Computed values

w-AlN, Ca_Al-C_N complex, charge -1, spin 1/2, about C3v symmetry, nucleus: Al with 4 N at 1.87 to 1.89 Å, 4.16 Å from the atom with the most spin, mean of 6 alike by HSE06 (remark: the isotropic part lacks core polarization) → isotropic ²⁷Al hyperfine coupling a 1.00 MHz, axial ²⁷Al hyperfine coupling b (A∥ = a + 2b) 0.47 MHz